{"formula": "ordered Hf0.5Zr0.5O2", "sg": "P21/c, No. 14", "xc": "DFT (r2SCAN)", "static dielectric constant": 22.5, "expt.": "Hf0.5Zr0.5O2 (alloy, Pca21): static permittivity = 33.66 (at 100 kHz, 12 nm ALD ferroelectric film between TiN electrodes, annealed at 500 °C, from butterfly-shaped voltage sweep, capacitance-voltage)"}